Simulation summary

isolated system of two neutral cobalt atoms, lowest-energy electronic solution found, vs. two non-interacting atoms
functional: scalar-relativistic ωB97M-V
remark: not checked against measurements
pair potential V(r) at r = 2 Å: -0.270 eV

fluorine–thallium neutral-atom pair in isolation, lowest-energy electronic solution found, vs. two non-interacting atoms
functional: scalar-relativistic Hartree-Fock
remark: not checked against measurements; lacks spin-orbit coupling, which matters here
pair potential V(r) at r = 0.9 Å: 139.3 eV
pair potential V(r) at r = 1 Å: 88.27 eV
pair potential V(r) at r = 1.1 Å: 55.67 eV
pair potential V(r) at r = 1.2 Å: 34.20 eV
pair potential V(r) at r = 1.3 Å: 19.70 eV
pair potential V(r) at r = 1.4 Å: 10.47 eV

an isolated pair of neutral N and V atoms, lowest electronic state found, relative to the separate atoms
functional: scalar-relativistic CCSD(T)
remark: not checked against measurements
pair potential V(r) at r = 0.35 Å: 982.0 eV
pair potential V(r) at r = 0.4 Å: 710.6 eV
pair potential V(r) at r = 0.45 Å: 525.4 eV
pair potential V(r) at r = 0.5 Å: 387.9 eV
pair potential V(r) at r = 0.6 Å: 208.7 eV
pair potential V(r) at r = 0.7 Å: 111.2 eV

lithium–carbon neutral-atom pair in isolation, lowest-energy electronic solution found, vs. two non-interacting atoms
functional: scalar-relativistic Hartree-Fock
remark: not checked against measurements
pair potential V(r) at r = 1.2 Å: 3.411 eV
pair potential V(r) at r = 1.3 Å: 1.361 eV
pair potential V(r) at r = 1.4 Å: -0.020 eV
pair potential V(r) at r = 1.5 Å: -0.917 eV

fluorine–nickel neutral-atom pair in isolation, lowest-energy electronic solution found, vs. two non-interacting atoms
functional: scalar-relativistic CCSD(T)
remark: not checked against measurements; less sure, as one determinant describes the pair poorly
pair potential V(r) at r = 1.5 Å: -3.363 eV

an isolated pair of neutral Ga and Y atoms, lowest electronic state found, relative to the separate atoms
functional: scalar-relativistic PBE0
remark: not checked against measurements
pair potential V(r) at r = 1.3 Å: 40.60 eV
pair potential V(r) at r = 1.4 Å: 27.14 eV
pair potential V(r) at r = 1.5 Å: 18.20 eV
pair potential V(r) at r = 1.6 Å: 12.21 eV
pair potential V(r) at r = 1.8 Å: 5.377 eV
pair potential V(r) at r = 2 Å: 1.887 eV

zirconium–palladium neutral-atom pair in isolation, lowest-energy electronic solution found, vs. two non-interacting atoms
functional: scalar-relativistic LDA
remark: not checked against measurements
pair potential V(r) at r = 0.7 Å: 896.8 eV
pair potential V(r) at r = 0.8 Å: 530.1 eV
pair potential V(r) at r = 0.9 Å: 312.0 eV
pair potential V(r) at r = 1 Å: 186.4 eV
pair potential V(r) at r = 1.1 Å: 113.0 eV
pair potential V(r) at r = 1.2 Å: 68.74 eV

an isolated pair of neutral Br and Os atoms, lowest electronic state found, relative to the separate atoms
functional: scalar-relativistic PBE0
remark: not checked against measurements
pair potential V(r) at r = 0.8 Å: 550.7 eV
pair potential V(r) at r = 0.9 Å: 339.9 eV
pair potential V(r) at r = 1 Å: 212.6 eV